Within LDA, a two-dimensional (2D) nanosheet of CdSn3O4 [No. 38] (2 layers) is found to have a cleavage energy Ecl of 0.61 J/m^2.
A sheet of SnGeBr2I2 [P2/m] (2 layers) was studied in r²SCAN+rVV10, where its cleavage energy Ecl equals 0.20 J/m^2.
A two-dimensional (2D) nanosheet of HfZrS2Se2 [No. 8] (2 layers) was studied in MACE-MPA-0+D3(BJ) (machine-learned potential), where its cleavage energy Ecl equals 0.44 J/m^2.
A two-dimensional (2D) nanosheet of PtTe [No. 166] (1 layer) was studied in LDA, where its cleavage energy Ecl equals 0.75 J/m^2.
A two-dimensional (2D) nanosheet of boron nitride (BN) [No. 42] (4 layers) was studied in LDA (remark: doubtful: this method may have relaxed the cell to another structure than the given one), where its cleavage energy Ecl equals 0.15 J/m^2.
Within SevenNet-l3i5+D3(BJ) (machine-learned potential), a two-dimensional (2D) nanosheet of 1T-hafnium(IV) sulfide [No. 164] (1 layer) is found to have a cleavage energy Ecl of 0.38 J/m^2.
Within r²SCAN+rVV10, a two-dimensional (2D) nanosheet of germanane (germanium monohydride) [No. 164] (1 layer) is found to have a cleavage energy Ecl of 0.16 J/m^2.
A two-dimensional (2D) nanosheet of Sn2S3Se [No. 8] (1 layer) was studied in MACE-MPA-0+D3(BJ) (machine-learned potential), where its cleavage energy Ecl equals 0.37 J/m^2.
A sheet of Hf3SSe2Te3 [Cm] (2 layers) was studied in PBE+D3(BJ), where its cleavage energy Ecl equals 0.47 J/m^2.
A two-dimensional (2D) nanosheet of BiSbTe3 [No. 12] (1 layer) was studied in PBE+D3(BJ), where its cleavage energy Ecl equals 0.46 J/m^2.
A two-dimensional (2D) nanosheet of rhombohedral moly disulfide (2 layers) was studied in PET-OMat-S+D3(BJ) (machine-learned potential), where its cleavage energy Ecl equals 0.50 J/m^2.
Within PBE+D3(BJ), a two-dimensional (2D) nanosheet of Hf2TiSe6 [No. 148] (2 layers) is found to have a cleavage energy Ecl of 0.48 J/m^2.